Simulation summary

According to PET-OMAD-S (machine-learned potential), 3C-CSi (-1% uniaxial strain along [001]) has a strain energy of 0.935 meV per atom and a uniaxial stress σ (positive in tension) of -2.898 GPa.
At the PET-MAD-S 1.6 (machine-learned potential) level, CrB-type BNi (+3% biaxial strain in the (001) plane, other dimensions held) shows a strain energy of 24.25 meV per atom and an average in-plane stress (σxx + σyy)/2 (tensile > 0) of 15.37 GPa.
According to AM05, tetragonal rutile O2Sn (+0.75% biaxial strain in the (001) plane) has a strain energy of 1.137 meV per atom and an average in-plane stress (σxx + σyy)/2 (tensile > 0) of 1.880 GPa.
At the LDA level, SiSn in P-6m2 (-0.8% biaxial strain in the (0001) plane) shows a strain energy of 1.664 meV per atom and an average in-plane stress (σxx + σyy)/2 (tensile > 0) of -1.289 GPa.
According to PBE, T2-Al2C2Mg in P-3m1 (-1% uniaxial strain along [11-20]) has a strain energy of 0.920 meV per atom and a uniaxial stress σ (positive in tension) of -2.498 GPa.
According to GFN1-xTB (tight binding), fcc Pt (+2.4% biaxial strain in the (001) plane) has a strain energy of 0.050 meV per atom and an average in-plane stress (σxx + σyy)/2 (tensile > 0) of 0.179 GPa.
According to PBE, HfSiC2 in P-4m2 (-2% biaxial strain in the (001) plane) has a strain energy of 10.00 meV per atom and an average in-plane stress (σxx + σyy)/2 (tensile > 0) of -5.786 GPa.
At the PBEsol level, hcp Cd (+0.8% uniaxial strain along [0001]) (remark: doubtful: the k-mesh, or the interpolation on it, may be too coarse) shows a strain energy of 0.286 meV per atom and a uniaxial stress σ (positive in tension) of 0.667 GPa.
According to PBEsol, GeSi3 in P3m1 (-0.8% biaxial strain in the (0001) plane) has a strain energy of 1.822 meV per atom and an average in-plane stress (σxx + σyy)/2 (tensile > 0) of -1.763 GPa.
According to MACE-MPA-0+D3(BJ) (machine-learned potential), BGaP2 in P3m1 (+1% biaxial strain in the (0001) plane) has a strain energy of 1.480 meV per atom and an average in-plane stress (σxx + σyy)/2 (tensile > 0) of 1.560 GPa.
At the EAM (force field) level, gamma-CuTi (-1.2% biaxial strain in the (110) plane) shows a strain energy of 2.949 meV per atom and an average in-plane stress (σxx + σyy)/2 (tensile > 0) of -2.792 GPa.
According to GFN1-xTB (tight binding), anatase O2Ti (+1.5% biaxial strain in the (110) plane) has a strain energy of 3.100 meV per atom and an average in-plane stress (σxx + σyy)/2 (tensile > 0) of 3.185 GPa.